| compound | symmetry | system | functional | remark | electron affinity [eV] |
|---|---|---|---|---|---|
| SrH2PbO2Br2 | Cm | (010) face, d_slab = 10.1 Å | TM | - | 2.17 |
| ZnCd3S2Se2 | Amm2 | (010) face, d_slab = 15.8 Å | DFT (LDA) | - | 4.22 |
| Ga2Si2O7 | P21/c | (010) face, d_slab = 14.1 Å | DFT-PBEsol | - | 5.02 |
| ordered Mg0.5Cd0.5S | R3m | (11-20) face, d_slab = 10.2 Å | HISS | - | 3.40 |
| YSeO3F | P21/c | (001) face, d_slab = 3.5 Å | DFT-HSE06 | - | 2.01 |
| Ga4InP2As3 | I-4m2 | (100) face, d_slab = 4.0 Å | DFT-PBEsol | - | 3.83 |
| Ga2Al3As3Sb2 | I-4m2 | (100) surface, 8.3 Å film | GAM | - | 3.76 |
| ReOF2 | - | Mn_Re defect in a sheet, 1 out of 8 | DFT-r2SCAN | doubtful | 7.12 |
| CdZn4Te5 | I-4 | (100) surface, 14.6 Å film | HISS+SOC | - | 3.70 |
| GaHgSbTe | R3m | (11-20) face, d_slab = 8.9 Å | DFT-r2SCAN | - | 4.06 |
| ordered InSe0.5S0.5 | - | neutral V_Se defect in a sheet, 32 atoms per supercell | HISS | doubtful | 4.44 |
| hexagonal gadolinium oxysulfide | - | (10-11) face, d_slab = 8.9 Å | DFT-PBEsol | - | 1.65 |
| SrBa2S3 | P-3m1 | (10-10) face, d_slab = 7.6 Å | DFT-PBEsol | - | 2.58 |
| In2Ti2O7 | C2/m | (110) surface, 5.2 Å film | DFT-HSE06 | - | 3.65 |
| HgCd4S4Te | Cm | (010) face, d_slab = 4.2 Å | DFT-r2SCAN | - | 3.68 |
| Cd2OSe | I-42d | (110) face, d_slab = 3.9 Å | DFT-HSE06 | - | 3.68 |